Simulation summary

Crystal, Symmetry, Functional, Result
LaRh₂In₂, "P4/nmm, No. 129", r2SCAN, width of the hyperbolic region 0.00 eV; mean imaginary part of the interband dielectric function from 800 to 2500 nm 40
Mg₂CoWO₆, "P2₁/c, No. 14", r2SCAN+U, electron effective mass for density of states calculations 4.3 m_e; Nc at 300 K 2.3e+20 cm⁻³; energy separation to the next conduction band of the same spin 0.00 eV; hole effective mass mp* 14 m_e; density of states effective mass of holes 19 m_e; Nv at 300 K 2.1e+21 cm⁻³
Mg₃PtAl₃Sn₂, "P-62m, No. 189", r2SCAN, absorption cross section per unit volume of a small sphere in water from 400 to 700 nm 9.1 μm²/μm³; absorption cross section per unit volume of a small sphere in water from 700 to 1350 nm 2.9 μm²/μm³
K₂CuPt₂O₆, "C2/m, No. 12", r2SCAN+U, mean Bader effective charge QB of K 0.86 e; mean Bader effective charge QB of Cu 1.21 e; mean Bader effective charge QB of Pt 1.54 e; mean Bader effective charge QB of O -1.00 e
CeAuIn, P-62m, r2SCAN, spectral position of the reflectivity minimum 430 nm; reflectivity at the dip 45 %
Ca₂Zn₂Al, "Immm, No. 71", r2SCAN, distance between nearest zinc atoms 2.61 Å; nearest-neighbour Zn–Al distance 2.63 Å; nearest-neighbour Ca–Zn distance 3.17 Å
Ni4Zn3Al, P4/mmm, r2SCAN, CIELAB lightness L* 79; CIELAB a* 0.00; b* 16; C*ab 16
MnGaCr₂Te₆, "R3, No. 146", r2SCAN+rVV10, DOS at the Fermi level 0.22 per eV per atom
NaHgI, "I4/mmm, No. 139", r2SCAN+rVV10, N(EF) with SOC 0.07 per eV per atom
Rb2AgSbCl6, P21/c, r2SCAN+rVV10, mean Bader effective charge QB of Rb 0.88 e; mean Bader effective charge QB of Ag 0.65 e; mean Bader effective charge QB of Sb 1.66 e; mean Bader effective charge QB of Cl -0.68 e
YAuTe2, Cm, r2SCAN+rVV10 shifted to the HSE06 gap, long-wavelength limit of the optical refractive index n∞ 3.44; high-frequency dielectric constant ε∞ 11.8; n at 589 nm 4.37; optical birefringence (λ → ∞) 0.214; 589 nm birefringence 0.556; energy at which direct absorption first reaches 1 per micrometre 1.35 eV
Fe₁₁TiO₁₆, "Pnnm, No. 58", r2SCAN+U, μ_Ti -0.08 μB
Y₃Zr₃IrTe₂, "P-62m, No. 189", r2SCAN, N(EF) with SOC 0.81 per eV per atom
SrLa5F17, Cm, r2SCAN, mean Bader effective charge QB of Sr 1.74 e; mean Bader effective charge QB of La 2.40 e; mean Bader effective charge QB of F -0.81 e
Ca₃YV₄O₁₂, "Pm, No. 6", HSE06, max. abs. magnetic moment per V atom (within atomic spheres) 1.02 μB
Ag₄SF₂, "P2₁/m, No. 11", r2SCAN, interband contribution to ε2 at 0.5 eV 0.96; interband contribution to ε2 at 0.75 eV 2.2; interband contribution to ε2 at 1 eV 2.4; interband contribution to ε2 at 1.25 eV 2.4; interband contribution to ε2 at 1.5 eV 2.6; interband contribution to ε2 at 2 eV 3.2
Na₂Mn₂O₃, "P4₃2₁2, No. 96", r2SCAN+U, highest spin moment in any atom-centred sphere 3.89 μB; mean spin splitting ⟨ΔEs⟩ of the filled bands (topmost 1 eV) 0.059 eV; average spin splitting within 1 eV above the conduction band minimum 0.046 eV; energy of the most stable non-altermagnetic spin configuration with respect to the most stable altermagnetic one 13 meV per magnetic atom
HfTa₄Mo₅, "P4/mmm, No. 123", r2SCAN, interband contribution to ε2 at 0.5 eV 69; interband contribution to ε2 at 0.75 eV 35; interband contribution to ε2 at 1 eV 30; interband contribution to ε2 at 1.25 eV 29; interband contribution to ε2 at 1.5 eV 17; interband contribution to ε2 at 2 eV 15
Sr₂Ca₂Ni₃C₅, "C2/m, No. 12", r2SCAN, distance between nearest carbon atoms 1.29 Å; nearest-neighbour Ni–C distance 1.80 Å; nearest-neighbour Ca–C distance 2.57 Å; nearest-neighbour Sr–C distance 2.72 Å
MgAl₃Ge₃, "R-3, No. 148", r2SCAN, ħω_p 3.69 eV; RMS Fermi velocity 6.53 ×10⁵ m/s; figure of merit ρ0λ 24.9 ×10⁻¹⁶ Ω m²; smallest principal plasma frequency 3.53 eV; highest plasma frequency ωp in any direction 3.77 eV; product of resistivity and electron mean free path along the most favourable axis 23.3 ×10⁻¹⁶ Ω m²
V₅C₂, "C2/c, No. 15", r2SCAN, absorption cross section per unit volume of a small sphere in water from 400 to 700 nm 11 μm²/μm³; absorption cross section per unit volume of a small sphere in water from 700 to 1350 nm 3.6 μm²/μm³
Hf₃InC₂ MAX phase, -, r2SCAN, number of electrons in occupied 5d states per Hf atom 2.9; number of electrons in occupied 5s states per In atom 1.1; occupied In 5s band center relative to the Fermi level -5.42 eV; number of electrons in occupied 5p states per In atom 2.3; occupied In 5p band center relative to the Fermi level -2.55 eV; number of electrons in occupied 2p states per C atom 3.3
La₆Zn₂Ga, "Fmmm, No. 69", r2SCAN, mean La Bader volume 30.8 Å3; mean Zn Bader volume 28.9 Å3; mean Ga Bader volume 31.9 Å3
TlSmW2O8, C2/c, r2SCAN, me* 1.90 m_e